Simulation summary

[LC-ωPBE-D3(BJ)/SMD//B3LYP-D4] the aqueous cleavage of the Si-C bond of Si(NH2)3-CH2SiH3 (a cluster model of SiCN) by HF2⁻, 3 further explicit waters, etchant at 1 mol/L, associative path (remark: this method missed its lab check; probably overstates the barrier, as another protonated group would leave first): free energy of activation ΔG_act (25 °C, max. rise from reactants or any prior minimum, even off-path) = 132.5 kJ/mol, log10 of the reaction rate per bond in 1/s from the Eyring equation at 25 °C with 1 M etchant = -10.4
[r²SCAN on r²SCAN+rVV10 geometries] uncovered (111) face of CoSi₂ with a terminal silicon–cobalt–silicon trilayer, C atom (in C2H5Al; bonded to 3 H and C) of reacted AlEt3 (split into C2H5Al (on Co and Si) and 2 × C2H5 (on Si)), surface coverage 0.91 nm⁻² (remark: other products may be lower): ground-state Bader charge of C = 0.00 e, final-state partial charge on C from Bader analysis, including the charge of the core hole = -1.11 e, number of electrons gained by the adsorbate on core-hole formation from Bader analysis, which overestimates the charge transfer = 0.44
[r²SCAN + Landauer transport] Σ25 (534)[11-2] symmetric tilt grain boundary in bcc Mo (remark: this method missed its lab check; may not be converged): RA product = 0.777 fΩ m², ⟨R⟩, average electron reflection probability = 48.3 %, Landauer conductance divided by cross-sectional area = 0.6217 ×10¹⁵ S/m²
[rev-vdW-DF2//r²SCAN+rVV10] α-AlF₃(11-20), reaction Al(CH3)2* + F* + Al(CH3)3(g) → Al(CH3)3* + AlF(CH3)2(g) at a top Al atom (originally bonded to 5 F), 1.39 nm² surface cell (remark: not checked against measurements; a state may be metastable; includes a rearrangement of the surface): ΔE_uptake of the ligand = 0.44 eV